Simulation summary

When Tc$_{3}$As$_{7}$ [Im$\bar{3}$m, no. 229] is calculated with r2SCAN meta-GGA, the volume is 16.8 Å³/atom.